Simulation summary

## F on O's site in amorphous InGaZnO4 of low density (4.75 g/cm³), charge +1, as a fluoride ion, with F bonded to Ga at 1.91 Å, Ga at 2.33 Å, In at 2.44 Å
r2SCAN meta-GGA results
remark: a learned potential made the glass
highest harmonic LVM wavenumber of the defect in a rigid host: 395 cm-1
net Bader charge of that fluorine atom: -0.80 e

## F_O defect in a-In-Ga-Zn-O with a cation ratio of In:Ga:Zn = 3:1:1, charge -1, as a fluoride ion, with two electrons trapped near it, with F bonded to Ga at 1.89 Å, Ga at 2.07 Å
r2SCAN meta-GGA results
remark: a learned potential made the glass; in a larger cell the conduction band may take its electrons
highest harmonic LVM wavenumber of the defect in a rigid host: 424 cm-1
net Bader charge of that fluorine atom: -0.78 e

## chlorine incorporated in place of oxygen in an amorphous In-Zn-O network (In-to-Zn ratio of 5 to 1), charge +1, as a chloride ion, with Cl bonded to Zn at 2.25 Å, In at 2.53 Å, In at 2.72 Å, Zn at 2.73 Å
r2SCAN meta-GGA results
remark: a learned potential made the glass
highest harmonic LVM wavenumber of the defect in a rigid host: 298 cm-1
net Bader charge of that chlorine atom: -0.64 e

## Cl on O's site in amorphous In-Ga-Zn oxide (In:Ga:Zn = 1:2:1), charge -1, as a chloride ion, with two electrons trapped near it, with Cl bonded to Zn at 2.34 Å, Ga at 2.54 Å, Ga at 2.56 Å, In at 2.80 Å, In at 2.84 Å
r2SCAN meta-GGA results
remark: a learned potential made the glass; in a larger cell the conduction band may take its electrons; the ion has left its site, so it's more like an interstitial near a neutral vacancy
highest harmonic LVM wavenumber of the defect in a rigid host: 301 cm-1
net Bader charge of that chlorine atom: -0.68 e